| Compound | Space group | Case | Theory | Remark | Result | measured |
|---|---|---|---|---|---|---|
| GaIr2SrSi(112) surface | P4/nmm | - | r²SCAN | - | surface formation energy 1.30 J m-2 | - |
| Sn2BeMgP4 | I-4 | - | AMSET without the carriers' screening of phonons (r2SCAN's bands fitted to HSE06's, with spin-orbit coupling) | - | fraction of electron scattering due to polar phonons in the pure crystal at 600 K 91 %; AMSET n-type PF_best/PF_worst at 600 K and the optimal doping for the best axis 3.5; AMSET power factor at 600 K and optimal electron doping along the most favourable axis 54.6 μW/(cm K²); n-type electrical conductivity from AMSET at a carrier density of 10¹⁹ cm⁻³ and T = 600 K 90 S/cm; μe (n = 10¹⁹ cm⁻³, 600 K, AMSET) 56 cm2/V·s | - |
| MnMoV4 | P4/mmm | - | r²SCAN | - | site magnetic moment (max.) 2.16 μB; saturation magnetisation μ_0M_s 0.00 T; spin polarization ratio at the Fermi energy (absolute value) 0.00 % | - |
| Mg3ZnTe4 | P-43m | - | Boltzmann equation in r2SCAN | - | ratio of coherence conductivity κc to total lattice thermal conductivity κL at room temperature (BTE with the r2SCAN functional) 0.98 %; κph anisotropy ratio (max/min, 300 K, r2SCAN-BTE) 1.00; lowest directional κL at room temperature (r2SCAN, phonon BTE) 11.65 W/(m K); mean ratio of phonon line width to phonon frequency at room temperature (DFT-BTE, r2SCAN) 0.92 %; orientationally averaged κ_lat at room temperature from r2SCAN 11.6 W/(m K) | - |
| V2Mg2CuO8 | P21/c | temperature: 300 | Boltzmann equation in the hybrid HSE06 | without scattering by spins | average κL at room temperature (HSE06, BTE) 5.83 W/(m K); κL along the lowest-κ direction at room temperature (HSE06, BTE) 4.42 W/(m K); κph anisotropy ratio (max/min, 300 K, HSE06-BTE) 1.49 | - |
| AlInZnS4 | I-4 | - | r2SCAN+rVV10 | with a line 99% as strong at 317 cm⁻¹ | position of the strongest infrared absorption line 453 cm-1 | - |
| Zn2MgTe3 | Imm2 | temperature: 300 | r²SCAN | - | lattice contribution to the c-axis thermal conductivity at room temperature from Boltzmann transport theory at the r2SCAN level 13.09 W/(m K) | - |
| TiCu3O4 | P2/m | - | r2SCAN+U | - | bulk modulus K 145 GPa | - |
| chalcopyrite silver gallium diselenide | - | - | r²SCAN | - | shear elastic modulus 17 GPa; Young's modulus (Y) 47 GPa | - |
| ZnNdAsO | P4/nmm | - | HSE | - | atomic volume 18.6 A^3/atom | - |
| CdLaCsTe3 | Cmcm | - | r2SCAN+rVV10 | - | theoretical density 5.40 g/cm^3; E_compound − E_competing phases -20 meV atom⁻¹; crystal binding energy relative to isolated atoms 3.68 eV per atom | density 5.404 g/cm³ (orthorhombic, calculated from X-ray cell) |
| Mo5Ta | C2/m | - | r2SCAN+rVV10 | - | atomic volume 15.9 A^3/atom | - |
| NiYGe2 | Cmcm | - | r2SCAN+rVV10, from the optical spectrum | - | Drude plasma energy ħω_p 4.62 eV | - |
| Zn2Ge3O8 | P4332 | - | r2SCAN, on the structure from HSE06, of the electrons alone, at long wavelengths | - | r2SCAN refractive index 1.915; birefringence Δn (r2SCAN) 0.000 | - |
| Cu3ZnP4O14 | P1 | - | r2SCAN+U | - | bulk modulus K 89 GPa | - |
| Cu2AgSbSe4 | I-4 | - | r²SCAN | - | bulk modulus K 60 GPa | - |
| Cu2BeGeS4 | I-4 | (101) surface | r²SCAN | - | surface formation energy 0.59 J m-2 | - |
| Sr3NbO6 | P21/c | - | r2SCANh | - | atomic volume 15.2 A^3/atom | - |
| ordered HgGe0.5Si0.5P2 | I-4 | gap: HSE06, wavelength: 589, thickness: 500 | r2SCAN with independent particles and HSE06's gap | - | polarization-dependent absorption edge shift 0.24 eV; α(589 nm) 4.04 per μm; theoretical maximum solar cell efficiency for a film 500 nm thick 26.0 %; electronic contribution to the relative permittivity at the independent-particle level 11.78 | - |
| SnCu2Te2Se | Imm2 | - | r2SCAN+rVV10 | - | smallest principal value of the plasma frequency tensor 1.13 eV; largest principal value of the plasma frequency tensor 1.70 eV; a-axis plasma frequency 1.70 eV; ωp (E ∥ b) 1.13 eV; Drude plasma frequency for E ∥ c 1.25 eV; Fermi velocity (RMS average) 3.63 10⁵ m/s | - |
| TaO(PO4) | P4/n | - | G0W0@r2SCAN (with r2SCAN's spin-orbit coupling added) | - | theoretical G0W0+SOC direct band gap 6.83 eV; theoretical difference between the direct and fundamental band gaps (G0W0+SOC) 0.49 eV | - |
| divanadium carbide | P-3m1 | - | phonons alone in PBEsol, at 300 K | - | electron mean free path λ (300 K) 9.1 nm | - |
| SnBeCu2Te4(123) surface | I-4 | - | r2SCAN+rVV10 | may be polar | surface formation energy 0.56 J m-2 | - |
| fluorite-type barium chloride | - | - | HSE | - | theoretical lowest direct bandgap 6.93 eV; theoretical band gap with SOC 6.91 eV | - |